Simulation summary

A neutral titanium-on-hafnium antisite (TiHf) in ordered Hf0.5Ti0.5SeTe [P3m1] (relative to the pure elements, supercell of 24 atoms) was studied in PBE+D3(BJ), where its formation energy E_f equals 0.45 eV.

TiTaSi4 [Amm2] was studied in r2SCAN+SOC, where its near-Fermi-level density of states (DOS, window half-width ≈ 0.2 eV) equals 0.393 states/eV per atom.

C5 Mo3 Ta2 [P-6m2] was studied in r²SCAN, where its near-Fermi-level density of states (DOS, window half-width ≈ 0.4 eV) equals 0.408 states/eV per atom.

ordered In0.5Al0.375Ga0.125S0.25Se0.75 [P3m1] was studied in PBE+D3(BJ), where its formation energy equals -0.58 eV/atom.

Mn1 O2 [P4_2nm] was studied in GGA-PBE, where its unit cell dimension a equals 4.439 Å and its c-axis lattice parameter equals 2.869 Å.

A neutral silicon-on-sulfur antisite (SiS) in S1 Si1 Zr1 [Cmme] (+1.6% biaxial (110) strain, 24-atom supercell, elemental reference states) was studied in GGA-PBE (remark: doubtful: it includes the strain energy of another functional's geometry), where its formation energy E_f equals 2.83 eV.

A neutral missing gallium atom (VGa) (site 2 of 6) in a sheet of ordered GaTe0.5Se0.5 (relative to the pure elements, supercell of 36 atoms) was studied in PET-MAD-S 1.6 (machine-learned potential), where its formation energy E_f equals 1.59 eV.

A (100)-oriented surface of Cd2 Pb1 S3 [Imm2] (6.3 Å slab) was studied in HSE06@PBE, where its calculated band gap equals 2.29 eV.

Within GGA-PBEsol, a neutral missing silicon atom (VSi) (next to 3 As and 1 P) in ordered BeSiAs1.5P0.5 [Pm] (32-atom simulation cell) is found to have a near-Fermi-level density of states (DOS, window half-width ≈ 0.4 eV) of 0.242 states/eV per atom.

Within GGA-PBEsol, a (001)-oriented surface of Cr1 N5 Nb4 [I4/mmm] (11.0 Å slab) (remark: not the ground state) is found to have a work function φ of 3.33 eV.

Within GGA-PBEsol, a (10-10)-oriented surface of N3 Nb1 Ta2 [P-62m] (18.0 Å slab) is found to have a work function φ of 4.69 eV.

Within GGA-PBE, the (0001) surface of Cu3Sn [P63/mmc] (6.5 Å film) is found to have a mean nearest-neighbor separation of 2.656 Å, a z_max − z_min of the slab's atomic positions of 4.880 Å and a minimum distance between any two atoms of 2.608 Å.

Within LDA, a neutral niobium-on-hafnium antisite (NbHf) in C1 Hf1 N1 Nb1 [R3m] (relative to the pure elements, supercell of 28 atoms) is found to have a formation energy E_f of 1.22 eV.

Within r2SCAN+SOC, the (001) surface of RhGe [Pnma] (9.7 Å film) (remark: doubtful: it includes the strain energy of another functional's geometry) is found to have a surface energy per unit area of 1.73 J/m^2.

Within r²SCAN, Co1 Cu1 Si2 [Pmc2_1] (remark: doubtful: it includes the strain energy of another functional's geometry) is found to have a formation energy of -0.16 eV/atom.

A (010)-oriented surface of ordered Ta0.5Nb0.5As0.5P0.5 [Imm2] (6.8 Å slab) was studied in r²SCAN (remark: doubtful: it includes the strain energy of another functional's geometry), where its surface energy per unit area equals 2.56 J/m^2.